Calculated properties

* gaseous Ge(tBu)Cl3⁺, doublet, cation of: (tert-butyl)trichlorogermane: ωB97X-D3(BJ) Ge Hirshfeld charge 0.49 e, Hirshfeld partial charge of the t-Bu group 0.51 e, q_Hirshfeld per Cl atom 0.00 e, Hirshfeld atomic spin population of germanium 0.20, Hirshfeld spin population on the tert-butyl ligand 0.60, Hirshfeld spin on each Cl 0.07
* vacant O site in amorphous In–Ga–Zn oxide (In:Ga:Zn = 2:1:2), 161-atom sample no. 3, Fermi level at the conduction band minimum, against ½O2: HSE06 (relaxed in HSE06) (remark: a learned potential made the glass; not checked against measurements) combined formation (lowest) and long-range migration energy, E_f + Eb, in the +2 charge state 3.33 eV
* amorphous phase of In-Ga-Zn-O with 10:1:1 cation stoichiometry, O atom (bonded to 2 In and 1 Ga; 3.60 Å from the defect) at interstitial H (charge +1; as a hydroxyl; nearest metals Zn at 2.2 Å, In at 2.5 Å, In at 2.6 Å, In at 2.7 Å and In at 2.9 Å): LAK on r2SCAN geometries (remark: such values missed their lab check; a learned potential made the glass) ¹⁷O quadrupolar coupling constant C_Q 3.83 MHz
* Si(100)-(2×1), with one OH and one H on each dimer, and every OH on the same side of the row, surface Si atom (bonded to H and 2 Si, and to C of the adsorbate; 1.4 Å below the adsorbate-free surface's top heavy atom) beside reacted 3-hexyne (inserted into a surface Si-Si bond), coverage 0.85 per nm²: r2SCAN on r2SCAN+rVV10 geometries (remark: other products may be lower) net Bader charge of the silicon atom in the ground state 1.32 e, net Bader charge of the core-ionized silicon atom, core-hole charge included 0.02 e
* hydroxylated m-HfO₂(1̄11) slab with 2.3 singly coordinated and 2.3 bridge-bonded OH groups per nm² of surface, C atom (bonded to 2 H and 2 C; C-C 1.53 to 1.54 Å) of intact adsorbed BuPO3H2, coverage 0.76 per nm²: r2SCAN ΔSCF on r2SCAN+rVV10 geometries (remark: its lab check passed, but had no case like this; at best metastable, as a reacted form is lower) C 1s core ionization energy (relative to the vacuum level of the surface with no adsorbate, calibrated using one experimental peak) 290.14 eV
* CO₂/Rh(111) adsorption system: RPBE//rev-vdW-DF2 (remark: the same calculation in rev-vdW-DF2 missed its lab check) binding energy to the surface (negative if bound) 0.11 eV, reaction energy to form it from the gases H₂O, CH₄ and H₂ 2.12 eV
* gas-phase DEA reaction RhHCl + e⁻ → RhCl⁻ + H: B2GP-PLYP-D3(BJ)//ωB97X-D3(BJ) (remark: not checked against measurements) thermochemical threshold Eth(0 K) 1.04 eV
* elementary step CH₂NH* → CH₂N* + H* on the Si-terminated (011) surface of IrSi (axes b < a < c): harmonic transition-state theory on rev-vdW-DF2 (remark: this method missed its lab check on barriers) log10(kf/s⁻¹) at 200 °C 4.6, log10(kf/s⁻¹) at 300 °C 6.4, log10(kf/s⁻¹) at 400 °C 7.6, log10 of the backward rate constant in site⁻¹ s⁻¹ at 300 °C and unit coverages 7.2, log10 of the reactive sticking coefficient at 300 °C 0.0
* CH₂CCHC(CH₂)O surface species on ScSi(010) with Sc and Si in the topmost layer (axis lengths c < a < b): r2SCAN+rVV10//rev-vdW-DF2 (remark: the same calculation in rev-vdW-DF2 missed its lab check) reaction energy to form it from the gases CH₄, H₂O and H₂ 4.69 eV
* a free-standing (-111) film of 5 cation layers cut from monoclinic (P21/c) Hf0.5Zr0.5O2, Hf and Zr in alternate planes, 2×1 cell, bare: r2SCAN+rVV10 (remark: not checked against measurements) average metal–oxygen bond distance for surface O bonded to 2 cations 1.98 Å, mean Bader charge qB of μ_2-O at the surface -1.21 e, average metal–oxygen bond distance for surface O bonded to 3 cations 2.14 Å, mean Bader charge qB of μ_3-O at the surface -1.33 e, average metal–oxygen bond distance for surface O bonded to 4 cations 2.19 Å, mean Bader charge qB of μ_4-O at the surface -1.36 e
* 5-layer stack of MoS2 in AbA BcB CbC AcA CbC stacking, sites lettered from the bottom, anions in capitals: DFT (LDA) (remark: not checked against measurements) mean electrostatic potential at the atomic positions in layer 2 referenced to that in layer 1 (bottom layer counted first) -68.7 mV, mean electrostatic potential at the atomic positions in layer 3 referenced to that in layer 2 (bottom layer counted first) -0.1 mV, mean electrostatic potential at the atomic positions in layer 4 referenced to that in layer 3 (bottom layer counted first) 81.6 mV, mean electrostatic potential at the atomic positions in layer 5 referenced to that in layer 4 (bottom layer counted first) -94.5 mV
* SiHF(a) → SiF(a) + H(a) on the Si-terminated (112) face of the tetragonal polymorph of MoSi₂: harmonic transition-state theory on rev-vdW-DF2 (remark: this method missed its lab check on barriers; the surface itself rearranges) log10(kf/s⁻¹) at 200 °C 5.9, log10(kf/s⁻¹) at 300 °C 7.0, log10(kf/s⁻¹) at 400 °C 7.8, log10 of the backward rate constant in site⁻¹ s⁻¹ at 300 °C and unit coverages 6.0
* amorphous phase of In-Ga-Zn-O with 2:2:1 cation stoichiometry, O atom (bonded to 2 Ga and 1 Zn; 2.82 Å from the defect) at interstitial H (charge +1; as a hydroxyl; nearest metals Zn at 2.4 Å, Zn at 2.6 Å, In at 2.7 Å, In at 2.7 Å and In at 2.8 Å): LAK on r2SCAN geometries (remark: such values missed their lab check; a learned potential made the glass) ¹⁷O quadrupolar coupling constant C_Q 5.35 MHz
* the gas-phase dissociative ionization e⁻ + RuO2H2 → RuO2H⁺ (rearranged) + H + 2 e⁻: ωB97M-V//ωB97X-D3(BJ) (remark: not checked against measurements; unsure, as CCSD(T) disagrees) thermochemical threshold Eth(0 K) 11.62 eV
* Ta₂Si in I4/mcm, #140, V_Si center: PBEsol + dilute-defect thermodynamics (remark: the same calculation in r2SCAN missed its lab check on diffusion in compounds) apparent activation energy of defect formation at 300 °C in the perfectly stoichiometric compound 2.51 eV, Arrhenius formation energy at 300 °C in Si-rich material (0.2 at.% excess Si) 4.18 eV, Arrhenius formation energy at 300 °C in Ta-rich material (0.2 at.% excess Ta) 0.31 eV
* amorphous InGaZnO₄ with 6.9 OH/nm², reaction O-Sn(iPr)(NMe2)2* + H2O → O-Sn(iPr)(NMe2)(OH)* + HNMe2 (co-reactant's ligand exchange; following O-H* + Sn(iPr)(NMe2)3 → O-Sn(iPr)(NMe2)2* + HNMe2; the grafted Sn is bonded to two O of the surface), 1.16 nm² cell: transition-state theory on RPBE//r2SCAN+rVV10 (remark: r2SCAN+rVV10 missed its lab check on barriers; one patch of a glass that a learned potential made) log10[k(300 °C)/s⁻¹], starting from the adsorbed state 7.6, log10[k(400 °C)/s⁻¹], starting from the adsorbed state 8.4